DFT results

| compound | case | method | remark | initial-state chemical shift of the O 1s binding energy from its mean in the defect-free film [eV] | initial-state O 1s core-level binding energy shift relative to the same atom in the defect-free structure [eV] |
|---|---|---|---|---|---|
| amorphous InGaZnO4 of low density (5.53 g/cm³) | O atom (bonded to 1 In and 2 Ga; 2.90 Å from the defect) at an O vacancy holding one H (charge -1; as H on metal; the missing O was bonded to 2 In and 1 Zn; nearest metals Zn at 1.7 Å, In at 1.7 Å, In at 2.3 Å, Zn at 3.2 Å and In at 3.3 Å) | DFT-r2SCAN | not checked against measurements; a learned potential made the glass; metals trap two of the electrons, and in HSE06 such forms are almost never as stable as charge +1; without the cell's charged background, about 0.2 eV higher per unit of positive charge; with the core hole its sign may differ | 0.45 | -0.07 |